Simulation summary

| Compound | Symmetry | Case | Theory | Remark | Electron effective mass m* [mₑ] |
|---|---|---|---|---|---|
| trigonal selenium | P3<sub>2</sub>21, no. 154 | -0.75% [11-20] uniaxial strain | r²SCAN+D3(BJ) | - | 0.22 |
| Cu<sub>8</sub>O<sub>3</sub>S | P-42m, no. 111 | +1% [110] uniaxial strain | PBEsol | - | 0.35 |
| CsRbSnF<sub>6</sub> | P3m1, no. 156 | - | PBEsol | - | 0.65 |
| MgHg2Zn2S5 | Imm2 | - | LDA | - | 0.12 |
| La<sub>3</sub>GeN<sub>3</sub>O<sub>2</sub> | Fmm2, no. 42 | - | r2SCAN | - | 0.90 |
| NaLaSn<sub>2</sub>O<sub>6</sub> | I-42m, no. 121 | - | PBE | - | 0.30 |
| Hf<sub>3</sub>SnO<sub>8</sub> | P-4m2, no. 115 | at 12 GPa | PBEsol | - | 0.43 |
| GaBN2 | P3m1 | - | PBEsol | - | 0.38 |
| ordered Hf<sub>0.75</sub>Ti<sub>0.25</sub>O<sub>2</sub> | P-4m2, no. 115 | lattice parameters set to Hf<sub>3</sub>ZrO<sub>8</sub> values | revPBE | - | 1.34 |
| WMoO6 | Amm2 | +3.38% shear strain between [010] and [001] | vdW-DF-C09 | doubtful | 0.35 |
| ordered Hf<sub>0.25</sub>Zr<sub>0.75</sub>O<sub>2</sub> | Amm2, no. 38 | under biaxial strain of -2% in the (001) plane | vdW-DF-cx | - | 0.88 |
| Li<sub>4</sub>ZrS<sub>3</sub>O | Cmc2<sub>1</sub>, no. 36 | +0.8% [100] uniaxial strain | PBE | doubtful | 1.80 |
| Cu4AlGa3O8 | P-3m1 | - | PBEsol | - | 0.55 |
| CdMg<sub>2</sub>ZnS<sub>3</sub>Se | Cm, no. 8 | under biaxial strain of -2.4% in the (001) plane | PBEsol | - | 0.19 |
| YBi<sub>2</sub>O<sub>4</sub>Cl | P4/mmm, no. 123 | +1.5% [001] uniaxial strain | revTPSS | - | 0.26 |
| Zn6S2Se3Te | P3m1 | +4.5% shear strain between [0001] and [1-100] | PBEsol | doubtful: the gap is so narrow that the bands may be inverted | 0.11 |